1. Ni₂CaSi (P6₃/mmc, #194): DFT (LDA) shear modulus 46 GPa, Young's modulus of elasticity 118 GPa
2. SnHf₄C₃ (P6₃/mmc, #194): DFT (PBEsol) shear modulus 133 GPa, Young's modulus of elasticity 322 GPa
3. NaLaSb (P63/mmc): DFT (r2SCAN) shear modulus 14 GPa, Young's modulus of elasticity 39 GPa
4. Rh₄₈CrW₁₅ (Fmm2, #42): DFT (r2SCAN) shear modulus 148 GPa, Young's modulus of elasticity 383 GPa
5. Cd₅TeS₄ (I4̄m2, #119): r2SCAN+rVV10 shear modulus 15 GPa, Young's modulus of elasticity 41 GPa
6. Pd₅Ge (C2/m, #12): DFT (r2SCAN) shear modulus 47 GPa, Young's modulus of elasticity 128 GPa
7. La3AuSi3 (Imm2): DFT (r2SCAN) shear modulus 41 GPa, Young's modulus of elasticity 103 GPa
8. PdOsSb₆ (C2/m, #12): DFT (r2SCAN) shear modulus 56 GPa, Young's modulus of elasticity 141 GPa
9. Ca2Pt2Si (C2/c): DFT (r2SCAN) shear modulus 41 GPa, Young's modulus of elasticity 107 GPa
10. Mg₇WO₁₆ (P1, #1): DFT (r2SCAN) shear modulus 76 GPa, Young's modulus of elasticity 190 GPa
11. PtPbTe (P2₁3, #198): DFT (r2SCAN) shear modulus 42 GPa, Young's modulus of elasticity 110 GPa
12. PtGeSb (Pbca, #61): DFT (r2SCAN) shear modulus 77 GPa, Young's modulus of elasticity 192 GPa